substitutional Zr on an Al site near the amorphous ZrO2/amorphous Al2O3 interface, 1.0 Å into the amorphous Al2O3 from interface 1, at a site bonded to 5 O by r²SCAN (remark: one site in one model; a metastable level in HSE06; the glass itself may hold the carrier; not converged with the cell's size; the same calculation in HSE06 missed its lab check) => Fermi level above the amorphous ZrO2 VBM at which charge states 0 and -1 have equal formation energy 3.74 eV